First-principles data

## rhombohedral SrNbO3 (R-3c), (11-20) slab, slab thickness = 11.4 Å
DFT-HSE06 results
work function φ: 2.48 eV